Simulation summary

Within HISS, a Ge substitutional on As (Ge_{As}) in As2O3 [C2, no. 5] (1 of 12 replaced) is found to have a computed gap between filled and empty levels of 2.499 eV, a net spin moment of the cell of 1 μB and a largest spin moment on one atom of 0.158 μB.
Within r2SCAN+D3(BJ)-ATM, Au3In3Sb [R-3, no. 148] is found to have a density of states within about 0.4 eV of the Fermi level of 0.366 states/eV per atom.
TaW2B4 [Immm, no. 71] was studied in r2SCAN meta-GGA, where its volume equals 9.8 Å³/atom.
The neutral La self-interstitial (La_{i}) in La2AgIr3Ge4 [C222, no. 21] (pure-element reservoirs, 30-atom supercell) was studied in BEEF-vdW (remark: doubtful: it includes the strain energy of another functional's geometry), where its formation energy equals 4.46 eV.
The (001) facet of K2IrO4 [C2/m, no. 12] (17.4 Å thick film) was studied in GGA-PBEsol, where its density of states within about 0.2 eV of the Fermi level equals 0.579 states/eV per atom, its spin polarisation near the Fermi level equals 93.31 % and its largest spin moment on one atom equals 0.373 μB.
Rh3Pt [I4/mmm, no. 139] was studied in PET-OMat-S (machine-learned potential), where its volume equals 14.4 Å³/atom.
Ca3Pt4Si2 [C2/m, no. 12] was studied in r2SCAN+SOC, where its volume equals 19.8 Å³/atom.
Within MACE-MPA-0 (machine-learned potential), a Ga substitutional on Fe (Ga_{Fe}) (next to 6 Fe, 2 Ni and 4 Pt) in Fe3Pt2Ni3 [P4mm, no. 99] (1 of 12 replaced) is found to have a substitution energy of -0.63 eV.
RuPdAs [F-43m, no. 216] was studied in GGA-PBEsol, where its computed band gap equals 0.00 eV.
The (010) facet of BaCuSn [C2/m, no. 12] (8.7 Å thick film) was studied in HSE06 hybrid DFT, where its work function equals 3.27 eV.
Co7Cu [Imm2, no. 44] was studied in MACE-MPA-0 (machine-learned potential), where its shear modulus (Hill average) equals 83.59 GPa, its Young's modulus (Hill average) equals 218.1 GPa, its Poisson's ratio (Hill average) equals 0.305, its longitudinal speed of sound in a polycrystal equals 5.760 km/s, its transverse speed of sound in a polycrystal equals 3.051 km/s and its elastic Debye temperature equals 456.4 K.
Tl2MnCl2Br4 [I4/mmm, no. 139] was studied in r2SCAN meta-GGA, where its magnetic moment equals 0.33 μB/atom.
NiRe2O8 [P-3m1] was studied in rVV10, where its lowest optical phonon at the zone centre (negative if imaginary) equals -35.72 cm⁻¹.
Within HSE06 hybrid DFT, beta-SrCN2 [R-3m] is found to have a computed widest gap near the Fermi level of 4.393 eV and a computed gap between filled and empty levels of 4.393 eV.
CoPd4Al5 [P4/mmm, no. 123] was studied in MACE-MPA-0 (machine-learned potential), where its lowest optical phonon at the zone centre (negative if imaginary) equals 60.53 cm⁻¹.
Within HSE06 hybrid DFT, a neutral La antisite on the Ba site (La_{Ba}) (12-fold site) in Ba3LaFe2O9 [P-3m1, no. 164] (supercell of 30 atoms) is found to have a net spin moment of the cell of 15 μB and a largest spin moment on one atom of 3.431 μB.